Simulation summary

Within LDA, NbRuCuAl (F-43m) is found to have a lowest optical phonon at the zone centre (negative if imaginary) of 128.1 cm⁻¹. Within rev-vdW-DF2, cubic Al1 In1 Zr6 (Pm-3) is found to have a density of states within about 0.2 eV of the Fermi level of 1.193 states/eV per atom. tetragonal Al1 Ca1 Ga2 Zn1 (I-4m2) ((001) biaxial strain, ε = +1.5%) was studied in PBEsol (remark: without LO-TO splitting), where its highest zone-center phonon frequency equals 271 cm-1. orthorhombic Rh1 Ru1 Zn1 Zr1 (Pmmm) was studied in SevenNet-l3i5 (machine-learned potential), where its volume equals 16 Å³/atom. hexagonal Ni2 Sb1 Sn1 (P-6m2) ((0001) biaxial strain, ε = +2.4%) was studied in AM05, where its density of states within about 0.2 eV of the Fermi level equals 0.491 states/eV per atom, its mean Fermi velocity equals 6.669 10⁵ m/s, its energy relative to the unstrained cell equals 12.42 meV/atom and its mean in-plane stress, positive in tension equals 5.029 GPa. monoclinic Sr1 Te4 Y2 (P2/m) was studied in r2SCAN, where its mean electron effective mass equals 0.39 m_e. Within PBEsol, rhombohedral K2 Nb1 O6 Ta1 (R3) is found to have a volume of 15 Å³/atom. hexagonal CoS was studied in LDA, where its formation energy equals -0.6 eV/atom. In experiments on it, the formation enthalpy is -19.8 kcal/mol (β, 298 K). tetragonal Cl2 Co1 O2 Sr2 (I4/mmm) was studied in HSE06 (remark: doubtful), where its calculated band gap equals 1.9 eV. rhombohedral Cd1 In2 O6 Sn1 (R-3) was studied in PBEsol, where its bulk modulus equals 133 GPa. Within PBEsol, rhombohedral Al1 As1 Bi1 P1 (R3m) (remark: without LO-TO splitting) is found to have a highest zone-center phonon frequency of 396 cm-1. orthorhombic In1 N6 Sc5 (Pmmm) was studied in TPSSh, where its calculated band gap equals 1.1 eV. rhombohedral Au2 In2 Pb1 Sb1 (R3m) was studied in PBEsol, where its lowest optical phonon at the zone centre (negative if imaginary) equals 29.11 cm⁻¹. Within PET-OMat-S (machine-learned potential), trigonal Al1 As1 In3 N3 (P3m1) is found to have a volume of 18 Å³/atom. Within LDA, trigonal Ag1 Cu1 F6 (P312) is found to have a net magnetic moment of 0.0 μB/atom. cubic Be1 O1 (F-43m) was studied in LDA, where its static dielectric constant equals 7. In the lab, Be1 O1 (P63mc) shows a static permittivity of 6.5 (298 K). Within r2SCAN, orthorhombic Cd3 Cs2 Mg1 P4 Rb2 (Fmm2) (remark: doubtful) is found to have a static dielectric constant of 14. Within PBEsol, AgAuSn8 (C222) (+1% biaxial strain in the (100) plane) (remark: without LO-TO splitting) is found to have a highest zone-center phonon frequency of 144 cm-1. Within DD-PBE0, wurtzite MgSe (P63mc) (+1.5% uniaxial strain along [11-20]) is found to have a calculated smallest direct gap of 4.013 eV. Experimentally, unstrained MgSe (zincblende, F-43m) has a band gap of 4.0 eV. Within r2SCAN, η-Ti3N2 is found to have a phonon-limited resistivity at 300 K of 42 μΩ cm. Within LDA (VWN), half-Heusler HfPtGe (F-43m) is found to have a calculated smallest direct gap of 1.127 eV. Within TM, rhombohedral B1 N4 Sb1 Si1 (R3) is found to have a mean electron effective mass of 0.63 m_e. Within HSE06, trigonal Ag2 Ba1 P2 Sr1 (P-3m1) ((0001) biaxial strain, ε = -3.6%) is found to have a calculated band gap of 0.2 eV. rhombohedral Lu2 Sb1 Te1 (R3m) was studied in vdW-DF-cx, where its volume equals 27 Å³/atom.